First-principles data

[r²SCAN] TlPb2 (P-3m1): net magnetic moment = 0.00 μB per atom